Calculated properties

r²SCAN gives a neutral aluminum-on-iridium antisite (Al_{Ir}) in LaIr₂Al₃ (P6/mmm) (pure-element reservoirs, 36-atom supercell) an E_form of 1.30 eV.
PBEsol gives a neutral In vacancy (next to 2 As and 2 Sb) in In4PAs2Sb (P1) (32-atom cell, from the pure elements) an E_form of 2.09 eV.
LDA gives a neutral vacancy on the gallium sublattice (V_{Ga}) in a sheet of RhGaSe₃ (pure-element reservoirs, 20-atom supercell) (remark: doubtful: it includes the strain energy of another functional's geometry) an E_form of 2.77 eV.
rev-vdW-DF2 gives a neutral Ga vacancy (5-fold site) in La2Rh4ZnGa3 (P-4m2) (30-atom cell, from the pure elements) (remark: doubtful: it includes the strain energy of another functional's geometry) an E_form of 2.01 eV.